According to BLYP, BaSrCdTeO6 (space group Cm) has a theoretical energy gap of 1.2 eV.